Simulation summary

Calculations on LaYAgAl in P4mm with DFT (r2SCAN) yield an a-axis lattice constant of 3.622 Å and a unit cell dimension c of 7.803 Å. Calculations on Mo4AlGeC2 in Amm2 with DFT (r2SCAN) yield an a-axis lattice constant of 13.02 Å, a unit-cell edge length b of 3.069 Å, a unit cell dimension c of 5.313 Å, a ρ of 7.938 g/cm³, a nearest-neighbor distance averaged over all atoms of 2.272 Å and a mean interatomic distance between aluminum and its 12 nearest neighbouring atoms of 2.933 Å. Calculations on a Ba-on-Gd substitution (BaGd) (site 2 of 3) in monoclinic gadolinium oxide in C2/m (1 out of 12) with DFT-PBEsol yield an a-axis lattice constant of 14.06 Å, a unit-cell edge length b of 3.590 Å, a unit cell dimension c of 8.830 Å, a mean distance between the dopant and its 7 nearest neighbours of 2.618 Å and a volumetric strain based on volume per atom of 3.077 %. With DFT (r2SCAN), we obtain for a Si-on-Al substitution (SiAl) (next to 4 Al and 8 Ti) in Ti3TaAl4 in P4/mmm (1 out of 16) an a-axis lattice constant of 2.807 Å, a unit cell dimension c of 16.29 Å, a mean distance between the dopant and its 12 nearest neighbours of 2.792 Å and a volumetric strain based on volume per atom of -0.762 %. Calculations on WRuCu2Al6 in Amm2 with DFT (r2SCAN) yield an a-axis lattice constant of 4.313 Å, a unit-cell edge length b of 4.274 Å, a unit cell dimension c of 15.18 Å, a ρ of 6.814 g/cm³, a nearest-neighbor distance averaged over all atoms of 2.548 Å and a minimum distance between any two atoms of 2.466 Å. With DFT (r2SCAN), we obtain for Ni3AsS in Pmc2_1 an a-axis lattice constant of 3.637 Å, a unit-cell edge length b of 6.478 Å, a unit cell dimension c of 5.843 Å, a ρ of 6.828 g/cm³, a nearest-neighbor distance averaged over all atoms of 2.216 Å and a minimum distance between any two atoms of 2.185 Å. Calculations on a (11-20)-oriented slab of FrCrSe2 (roughly 8 angstroms thick, using the ordered phase's crystallographic axes) with DFT-PBEsol yield an a-axis lattice constant of 6.712 Å, a unit-cell edge length b of 8.264 Å, a nearest-neighbor distance averaged over all atoms of 2.717 Å and a thickness d from the bottommost to the topmost atom of 7.168 Å. With DFT-PBEsol, we obtain for a Ni-on-Co substitution (NiCo) (site 2 of 3) in RhCo6 in I4/mmm (1 out of 30) an a-axis lattice constant of 2.521 Å, a unit cell dimension c of 24.16 Å, a mean distance between the dopant and its 12 nearest neighbours of 2.471 Å and a volumetric strain based on volume per atom of -0.010 %.